Simulation summary

La₄AuGa (#123)
functional: r2SCAN+SOC
density of states within about 0.2 eV of the Fermi level: 1.132 states/eV per atom

L12 MnNi3 (Pm-3m), +0.8% biaxial strain in the (001) plane
functional: optB88-vdW
density of states within about 0.2 eV of the Fermi level: 1.085 states/eV per atom
mean Fermi velocity: 2.467 10⁵ m/s
spin polarisation near the Fermi level: 3.67 %
largest spin moment on one atom: 3.184 μB
energy relative to the unstrained cell: 0.958 meV/atom
mean in-plane stress, positive in tension: 1.750 GPa
expt.: unstrained MnNi3 (Pm-3m): ordered moment = 3.15 μB (for Mn, atomically ordered alloy, approximate value)

Y4AsP2Te (Cmmm)
functional: MS0
density of states within about 0.2 eV of the Fermi level: 0.211 states/eV per atom

MgRh₂Si (#225)
functional: rMS-RPBEl
density of states within about 0.2 eV of the Fermi level: 0.305 states/eV per atom
mean Fermi velocity: 4.646 10⁵ m/s

γ-Nb4N3 (I4/mmm)
functional: MS2
density of states within about 0.2 eV of the Fermi level: 0.391 states/eV per atom

CaRu₃B₂ (#191), on the lattice of CaCo3B2
functional: MS-PBEl
density of states within about 0.2 eV of the Fermi level: 0.736 states/eV per atom

PdAuZn (#8), -2.25% biaxial strain in the (001) plane
functional: HSEsol
density of states within about 0.2 eV of the Fermi level: 0.197 states/eV per atom
energy relative to the unstrained cell: 11.73 meV/atom
mean in-plane stress, positive in tension: -5.527 GPa

Pd₃Ge (#221)
functional: revTPSS
density of states within about 0.2 eV of the Fermi level: 0.292 states/eV per atom
mean Fermi velocity: 2.222 10⁵ m/s

NaGaSTe (#164)
functional: vdW-DF3-opt2
density of states within about 0.2 eV of the Fermi level: 0.719 states/eV per atom

CrB-type YGe (#63), -3.6% uniaxial strain along [100], other dimensions held
functional: MS-B86bl
density of states within about 0.2 eV of the Fermi level: 0.503 states/eV per atom
mean Fermi velocity: 4.622 10⁵ m/s
uniaxial stress, positive in tension: -6.088 GPa

B1 scandium monoselenide
functional: PBEsol
density of states within about 0.2 eV of the Fermi level: 0.591 states/eV per atom
mean Fermi velocity: 6.700 10⁵ m/s

V₆MoRh (#65)
functional: LDA (VWN)
density of states within about 0.2 eV of the Fermi level: 0.827 states/eV per atom

Al₂Ir (#12)
functional: r2SCAN+SOC
density of states within about 0.2 eV of the Fermi level: 0.343 states/eV per atom

Ni3Si (Pm-3m)
functional: r2SCAN
density of states within about 0.2 eV of the Fermi level: 0.548 states/eV per atom
mean Fermi velocity: 1.572 10⁵ m/s

In₂GaNSb₂ (#156), -1.5% biaxial strain in the (11-20) plane
functional: r2SCAN
remark: doubtful: the average over energy may be far from the value at the Fermi level itself, and can even change the other way
density of states within about 0.2 eV of the Fermi level: 0.172 states/eV per atom

WTa₂Mo₃ (#35)
functional: LDA (VWN)
density of states within about 0.2 eV of the Fermi level: 0.563 states/eV per atom

ScNi₂Si (#194)
functional: SCAN
density of states within about 0.2 eV of the Fermi level: 0.474 states/eV per atom

Zr2P2O (C2/m)
functional: HSE06
density of states within about 0.2 eV of the Fermi level: 0.104 states/eV per atom

HfNbGaC (P-3m1)
functional: r2SCAN+SOC
density of states within about 0.2 eV of the Fermi level: 0.288 states/eV per atom

tin monosulfide (#109)
functional: PBEsol
density of states within about 0.2 eV of the Fermi level: 0.357 states/eV per atom
mean Fermi velocity: 3.817 10⁵ m/s

LaCuSi (#194), -4.5% uniaxial strain along [11-20]
functional: HSE06
density of states within about 0.2 eV of the Fermi level: 0.319 states/eV per atom
energy relative to the unstrained cell: 20.33 meV/atom
uniaxial stress, positive in tension: -6.042 GPa

Ir₂Ni (#164)
functional: rMS-RPBEl
density of states within about 0.2 eV of the Fermi level: 1.095 states/eV per atom
mean Fermi velocity: 4.386 10⁵ m/s
spin polarisation near the Fermi level: -13.43 %
largest spin moment on one atom: 0.373 μB

TiCu₃ (#221)
functional: optB88-vdW
density of states within about 0.2 eV of the Fermi level: 1.457 states/eV per atom
mean Fermi velocity: 2.335 10⁵ m/s
spin polarisation near the Fermi level: 32.83 %
shear modulus (Hill average): 24.55 GPa
Young's modulus (Hill average): 69.11 GPa
elastic constant C11: 134.8 GPa

NiZnTe (#216)
functional: r2SCAN+rVV10
density of states within about 0.2 eV of the Fermi level: 0.258 states/eV per atom
mean Fermi velocity: 5.106 10⁵ m/s